First-principles data

According to WC, ordered ScP$_{0.25}$As$_{0.75}$ in Cmmm, orthorhombic has a calculated band gap of 0.00 eV. According to hybrid DFT (HSE06), BrO$_{6}$PdRb in P312, trigonal has a calculated band gap of 3.22 eV.